tetragonal WO3(001) contacted by cubic Pt(100) was studied in r²SCAN+rVV10 with HSE06 band edges (remark: this method failed a lab check: a barrier's change between two metals on one substrate), where its electron barrier equals -0.295 eV and its hole barrier equals 1.96 eV.
Fm-3m TiN(100) on P-3m1 Mg3Sb2(0001) was studied in r²SCAN+rVV10 with HSE06 band edges (remark: this method failed a lab check: a barrier's change between two metals on one substrate), where its electron barrier equals -0.0789 eV and its hole barrier equals 0.596 eV.
trigonal MgBe2N2(0001) contacted by cubic Al(111), coincidence cell 4 was studied in r²SCAN+rVV10 with HSE06 band edges (remark: this method failed a lab check: a barrier's change between two metals on one substrate), where its electron barrier equals 2.60 eV and its hole barrier equals 2.83 eV.
Fm-3m Au(100) on I4/mmm Ba2SnO4(001) was studied in r²SCAN+rVV10 with HSE06 band edges (remark: this method failed a lab check: a barrier's change between two metals on one substrate), where its electron barrier equals 2.47 eV and its hole barrier equals 1.95 eV.
a Sn(100)/zircon-structured YPO4(100) stack was studied in r²SCAN+rVV10 with HSE06 band edges, where its electron barrier equals 3.50 eV.
In experiments on Pd on ZnS, the Schottky barrier for electrons is 1.87 eV (300 K, n-type, highest reported value). Within r²SCAN with HSE06 band edges, the Pd–ZnS(110) interface (remark: this method failed a lab check: a barrier's change between two contacts on one III–V crystal; this method failed a lab check: a barrier's change between two nitrides or other such compounds on Si or Ge) is found to have an electron barrier of 1.62 eV and a hole barrier of 1.74 eV.
cubic CaO(100) contacted by hexagonal Cd(10-11) was studied in r²SCAN+rVV10 with HSE06 band edges (remark: this method failed a lab check: a barrier's change between two metals on one substrate), where its electron barrier equals 2.11 eV and its hole barrier equals 3.20 eV.
Experiment gives W on Ga2O3 (β) a Schottky barrier for electrons of 0.91 eV (n-type, doping 5-8E18 per cm3, e-beam evaporated contact, ideality factor 1.40, I-V). Within r²SCAN+rVV10 with HSE06 band edges, a W(110)/Ga2O3(100) (β-gallia type) stack is found to have an electron barrier of 0.718 eV.
Within r²SCAN+rVV10 with HSE06 band edges, orthorhombic AlInN2(010) [wurtzite (10-10)] contacted by cubic ZrC(100) (remark: this method failed a lab check: a barrier's change between two metals on one substrate) is found to have an electron barrier of 0.708 eV and a hole barrier of 1.81 eV.
Within r²SCAN+rVV10 with HSE06 band edges, Pd(001) on LaAlO3(11−20) (rhombohedral perovskite structure) is found to have an electron barrier of 2.20 eV.
Within r²SCAN+rVV10 with HSE06 band edges, cubic InSb(111)B contacted by hexagonal Ti3AlC2(0001), coincidence cell 2 (remark: this method failed a lab check: a barrier's change between two metals on one substrate) is found to have an electron barrier of 0.0332 eV and a hole barrier of 0.0556 eV.
Within r²SCAN+rVV10 with HSE06 band edges, P63/mmc Ru(10-10) on I-42d ZnCN2(100) (remark: this method failed a lab check: a barrier's change between two metals on one substrate) is found to have an electron barrier of 1.99 eV and a hole barrier of 2.93 eV.